{"formula": "SiO₂ (amorphous)", "case": "reaction Si-O + CH3OH → Si-OCH3 + H-O of one molecule with one Si-O bond, at one 1.64 Å bond picked for a low transition state, with the attacked Si bonded to 4 O, and the leaving O to 2 Si at an angle of 128° to the bond, at the transition state", "xc": "r²SCAN+rVV10", "remark": "a learned potential made the glass", "Bader charge on Si at the site of attack [e]": 3.26, "atoms-in-molecules (AIM) net charge of the leaving oxygen [e]": -1.54, "q_Bader(O of the molecule) [e]": -1.36, "Bader charge on the transferred H atom [e]": 0.66}
{"formula": "germanium adatom on a free-standing trigonal-prismatic (2H) WS₂ monolayer", "xc": "HSE06 hybrid DFT", "remark": "not checked against measurements", "formation energy when neutral (from diamond-structure Ge) [eV]": 2.96}
{"formula": "amorphous InGaZnO₄ generated with a cooling rate of 3 K/ps", "case": "O atom (bonded to 2 In, 1 Ga and 1 Zn; 3.07 Å from the defect) at an O vacancy holding two H (charge 0; as two H on metals; the missing O was bonded to 2 In and 1 Ga; nearest metals Ga at 1.9 Å, In at 2.0 Å, In at 2.5 Å, Zn at 3.1 Å and Ga at 3.4 Å)", "xc": "r2SCAN meta-GGA", "remark": "such values missed their lab check; a learned potential made the glass", "C_Q(¹⁷O) [MHz]": -1.94, "ηQ": 0.54}
{"formula": "SiHCl₂* → SiCl₂* + H* on Ru/Si-terminated RuSi(110) with the CsCl structure", "xc": "RPBE//rev-vdW-DF2", "remark": "not checked against measurements", "ΔE_rxn (species adsorbed separately) [eV]": 0.17}
{"formula": "GaAs", "sg": "No. 216", "case": "periodically ordered alloy containing 1 Ge_Ga per 8 Ga lattice sites, neutral Ga7GeAs8 cell of symmetry F-43m, in tension along [111], other stresses relaxed", "xc": "GGA-PBEsol", "true tensile stress at 1% strain [GPa]": 0.78, "true tensile stress at 2.5% strain [GPa]": 2.20, "true tensile stress at 5% strain [GPa]": 4.56, "true tensile stress at 7.5% strain [GPa]": 6.79, "true tensile stress at 10% strain [GPa]": 8.75, "true tensile stress at 12.5% strain [GPa]": 10.3}
{"formula": "SiBr₂(CH₃)₂* → SiBr(CH₃)₂* + Br* on W(110)", "xc": "harmonic transition-state theory on rev-vdW-DF2", "remark": "this method missed its lab check on barriers; the barrier may be too low, as DFT didn't follow the whole path", "lg(k_fwd/s⁻¹) at 200 °C": 9.7, "lg(k_fwd/s⁻¹) at 300 °C": 10.2, "lg(k_fwd/s⁻¹) at 400 °C": 10.5, "log10 kb (s⁻¹ per site, unit coverages) at 300 °C": 9.4, "log10 of the reaction probability per incident gas molecule at 300 °C": 0.0}
{"formula": "Si", "sg": "No. 227", "case": "Cl on an interstitial site at the 90° Lomer dislocation, Burgers vector 1/2⟨110⟩, line along ⟨110⟩, glide plane (001), core structure: 5/7 ring, one defect per 15.4 Å of line", "xc": "dielectric-dependent r²SCAN hybrid on r²SCAN geometries", "remark": "the same calculation in r2SCAN missed its lab check; the crystal between the cell's cores is strongly sheared", "segregation energy to the dislocation for charge state +1, sign chosen so that positive means attraction [eV]": 2.68}
{"formula": "non-polar orthorhombic (Pbcn) HfO2 with Sc on 3.12% of the cation sites and Nb on 3.12% of the cation sites", "case": "stress-free, one quasi-random Hf30ScNbO64 cell", "xc": "r²SCAN+rVV10", "remark": "not checked against measurements", "energy difference from the polar Pca2_1 phase, E − E(Pca2_1) [meV per formula unit]": 60.6}
{"formula": "indium-doped AlN, rocksalt phase, doping level 16.7% of cation sites", "case": "stress-free, one quasi-random Al40In8N48 cell", "xc": "GGA-PBEsol", "remark": "the same calculation in r2SCAN+rVV10 missed its lab check", "relative energy (wurtzite phase = 0) [meV per formula unit]": 346.7}
{"formula": "single Ru adatom on monolayer WSe₂", "xc": "GGA-PBEsol", "remark": "the same calculation in r2SCAN+rVV10 missed its lab check on barriers", "lowest hopping diffusion barrier [eV]": 1.203}
{"formula": "gas-phase DI channel e⁻ + IrCl(OH) → 2e⁻ + Ir(OH)⁺ + Cl", "xc": "CCSD(T)//ωB97X-D3(BJ)", "remark": "not checked against measurements", "0 K thermochemical limit for the reaction [eV]": 12.73}
{"formula": "AlHCl₂(a) → AlHCl(a) + Cl(a) on IrAl(110)-Al/Ir", "xc": "rev-vdW-DF2", "breaking Al-Cl bond distance at the TS [Å]": 2.75, "absolute value of the transition-state imaginary frequency, frozen slab [cm-1]": 102, "q_ads(TS), net Bader charge [e]": 0.35, "ZPE correction to Ea,fwd [eV]": -0.01}
{"formula": "monoclinic HfO₂", "sg": "No. 14", "case": "C replacing O next to H at an interstitial site (C_O–Hᵢ), on the O site with 4 Hf neighbours at a mean 2.20 Å, net spin 1 μB at charge 0 and 0 μB at charge -1, in a metastable form at charge 0", "xc": "HSE06 hybrid DFT", "remark": "one charge is never the lowest (negative U); such barriers missed their lab check, and real ones can be far lower", "electron capture barrier Eb (classical, CCD, initial charge state q = 0) [eV]": 1.01, "Marcus activation energy for electron capture by the defect in charge state 0 [eV]": 1.03}
{"formula": "tetragonal ZrO₂ (P42/nmc) with Ge on 6.25% of cation sites in a layer-by-layer filling of adjacent cation planes normal to the polar phase's c axis", "case": "stress-free, Zr30Ge2O64 cell", "xc": "r²SCAN+rVV10", "calculated density [g/cm³]": 6.071, "effective polar vibrational mode frequency [cm-1]": 236}
{"formula": "F at the symmetric Σ9 (221)[1-10] tilt GB in Cu (fcc)", "case": "substituting for Cu, 2.61 solute atoms per nm²", "xc": "r2SCAN meta-GGA", "shortest F-Cu contact [Å]": 2.01, "Bader charge on the fluorine solute [e]": -0.76, "Δδn (normal expansion, relative to clean GB) [Å]": 0.00}
{"formula": "NbSi₂", "sg": "No. 180", "case": "free-standing (0001) slab, 0.66 nm thick,, 3 atomic layers", "xc": "r2SCAN meta-GGA", "remark": "not checked against measurements", "E − E_bulk per atom at 0 K [eV atom⁻¹]": 0.654, "effective surface energy γ_eff at 0 K (excess energy per nominal area) [J/m^2]": 2.36}